Calculated properties

crystal	case	functional	remark	log10 of the pseudo-first-order Eyring rate constant per bond in s⁻¹ at 80 °C and 1 mol/L etchant
HF attack on an AlCl2(H2O)-AsH2 cluster representing AlAs with Al–As bond rupture in aqueous medium	direct mechanism with no adduct intermediate, 3 additional explicit waters, etchant concentration 1 mol/L	ωB97M-V/C-PCM//B3LYP-D4	this method missed its lab check; the change with temperature is unreliable; the metal has fewer neighbors than in many solids, so may react far more easily than its film; the metal may hold too few waters; ωB97M-V's barriers on metals are below measured ones	1.7